Computed values

Task: estimate the r²SCAN-D4//ωB97X-D3(BJ) result for gaseous Ni(Me-amd)2 (name: bis(N,N'-dimethylacetamidinato)nickel).
Answer: singlet–triplet splitting ΔE_ST (triplet minus singlet, no ZPE) 0.39 eV

Q: What does ωB97M-V//ωB97X-D3(BJ) give for gaseous CoCp(CO)(NCMe) (name: (acetonitrile)(carbonyl)(cyclopentadienyl)cobalt) (remark: a ground state's spin is unsure)?
A: The singlet–triplet splitting ΔE_ST (triplet minus singlet, no ZPE) is 0.03 eV.